{"formula": "exchange reaction Mo(CH3)F5(g) + Al(CH3)3(g) → Mo(CH3)2F4(g) + Al(CH3)2F(g)", "xc": "ωB97X-D3(BJ)", "Mo–F bond distance (reacting bond, first reactant) [Å]": 1.84, "Mayer bond order of the reacting Mo-F bond in the first reactant": 0.97, "Hirshfeld partial charge on the Mo atom of the first reactant [e]": 1.07, "second reactant's reacting Al–C bond length [Å]": 1.96, "Mayer bond order of the second reactant's reacting aluminum–carbon bond": 1.05, "q(Al) (Hirshfeld, second reactant) [e]": 0.59}